DFT results

Within HSE, a Li dopant on an In site (Li(In)) in bixbyite In₂O₃ (C2-symmetric In site, charge +1, 1 unpaired electron) (remark: rough, as an atom is too loosely held to be harmonic) is found to have a spring constant along the Li–O axis for each of the 2 nearest O atoms of 1.2 eV/Å², a Li–O bond-stretching force constant k (3rd–4th closest O atoms) of -0.5 eV/Å² and a Li–O stretching force constant for the 5th to 6th nearest O atoms of 0.2 eV/Å².